First-principles data

| formula | space group | system | method | calculated band gap Eg [eV] |
|---|---|---|---|---|
| Sn4S3Te | Amm2 | -0.8% biaxial strain in the (100) plane | AM05 | 0.00 |